Simulation summary

compound	symmetry	system	theory	remark	result	experimental value
HfTi4C2N3	C2/m	(001) slab, film thickness 19.3 Å	TM	-	electronic DOS in a window of about ±0.2 eV centered on the Fermi energy 0.325 states/eV per atom	-
BaTa2O6	C2/m	-	MACE-MPA-0 (machine-learned potential)	-	lowest optical-branch frequency at the BZ center (negative for an imaginary mode) 76.12 cm-1	-
Cd2HgZnTe4	P-42m	-	r2SCAN	-	calculated largest gap near EF 0.755 eV; calculated electronic gap between occupied and empty levels 0.755 eV	-
CaCuBi	P-62m	(10-10) surface, 18.6 Å film	vdW-DF3-opt1	-	calculated Eg 0.00 eV	-
CdZn2O3	I-4m2	(100) slab, film thickness 9.9 Å	PBEsol	-	IP 5.76 eV	-
Rb5AgO2Te	P4/mmm	Cd substituting for Ag, 1 in 4	PBEsol	-	net spin magnetization integrated over the cell 0.926 Bohr magnetons; maximum atom-resolved spin moment 0.049 Bohr magnetons	-
Ti3Co4Al	Fmmm	-	r2SCAN	-	net magnetic moment μ 0.37 μ_B/atom	-
LaPd2Sb2	P4/nmm	-	r2SCAN	-	volume 23.0 Å3/atom	-
Y4CuZn2Ga	R-3m	(11-20) slab, film thickness 12.4 Å	PBEsol	-	γ_surf 1.15 J m-2	-
cubic Sc2O3	-	substitutional Br impurity at the O site, 1 of 24 replaced	HSE06	-	calculated largest gap near EF 3.659 eV; calculated electronic gap between occupied and empty levels 1.702 eV; net spin magnetization integrated over the cell 1 Bohr magnetons; maximum atom-resolved spin moment 0.159 Bohr magnetons	undoped Sc2O3 (Ia-3): band gap = 6.0 eV (approximate)
FeRhCoGa	F-43m	(110) slab, film thickness 4.1 Å	HSE06	-	vacuum work function 4.63 eV	-
MgZrPtAg	F-43m	-	SevenNet-0 (machine-learned potential)	-	longitudinal wave velocity of the polycrystalline aggregate 3.979 km s⁻¹; polycrystalline transverse sound velocity 1.499 km s⁻¹; Debye temperature (elastic) 192.1 K	-
Nb2W2STe7	P3m1	substitutional Sb impurity at the S site, 1 of 4 replaced	MACE-MPA-0 (machine-learned potential)	doubtful: it includes the strain energy of another functional's geometry	energy of substitution 1.66 eV	-
Y3Sc2	R-3m	(11-20) slab, film thickness 3.4 Å	WC	-	electronic DOS in a window of about ±0.2 eV centered on the Fermi energy 2.849 states/eV per atom	-
FePt2Ni6	C2/m	(001) surface, 7.2 Å film	HSE06	doubtful: the cells may be in different spin or electronic states, so their differences needn't come from the stated change	net magnetic moment μ 1.04 μ_B/atom	-
LaTiPt2Zn	I-4m2	-	MACE-MPA-0 (machine-learned potential)	-	E_form -0.87 eV per atom	-
La2SnO5	Pbam	(010) slab, film thickness 9.7 Å	optB86b-vdW	doubtful: it includes the strain energy of another functional's geometry	γ_surf 1.51 J m-2	-
Sr2Pd3CuZn4	P-4m2	-	vdW-DF-cx	doubtful: it includes the strain energy of another functional's geometry	E_form -0.44 eV per atom	-
α-ThCl4	-	(100) slab, film thickness 12.9 Å	r2SCAN	-	γ_surf 0.16 J m-2	-
KRb3CdP2	R3m	-	r2SCAN+D3(BJ)	doubtful: it includes the strain energy of another functional's geometry	E_form -0.44 eV per atom	-
HfMo2O8	-	atomically thin sheet	SCAN	-	E_vac − E_CBM 5.44 eV	-
Pd3AuSn	C2/c	-	PBEsol	without LO-TO splitting	ω_max(Γ) 198 cm-1	-
ordered Rb0.8K0.2I	I4/mmm	(110) slab, film thickness 14.5 Å	PBEsol	-	calculated Eg 3.89 eV	-
Hf5N4	I4/m	(100) slab, film thickness 10.6 Å	PBEsol	-	vacuum work function 2.86 eV	-
Y4Sc2O9	C2/m	neutral missing Sc atom, 30 atoms/cell	LDA	-	net spin magnetization integrated over the cell 1 Bohr magnetons; maximum atom-resolved spin moment 0.396 Bohr magnetons	-
Ti2Pt3	Cmcm	(010) slab, film thickness 9.5 Å	HSE06	doubtful: it includes the strain energy of another functional's geometry	γ_surf 1.72 J m-2	-
Sr3Mg2Al4	C2/m	-	PBEsol	-	electronic DOS in a window of about ±0.2 eV centered on the Fermi energy 0.588 states/eV per atom	-
ZnCrPO5	P-1	neutral Li interstitial defect, 32 atoms/cell	r2SCAN	-	largest displacement of a host atom 1.584 Å	-
Fe7Co	P-6m2	(11-20) slab, film thickness 6.1 Å	PBEsol	doubtful	mean nearest-neighbour distance 2.346 Å; vertical distance between the film's topmost and bottommost nuclei 4.937 Å; smallest interatomic separation 2.320 Å	-
stishovite (SiO2)	-	substitutional H impurity at the O site, 25% H-doped	r2SCAN	-	cell length c 2.677 Å; volumetric strain based on volume per atom 11.79 %	-
CrTe2I	C2/m	-	rVV10	-	E_form -0.29 eV per atom	-
V3Cr	P4/mmm	-	PBEsol+DMFT	-	max. long-lived d moment (PM state) 0.282 Bohr magnetons; instantaneous d-shell moment (maximum over sites) 1.963 Bohr magnetons; mass enhancement factor 1.285	-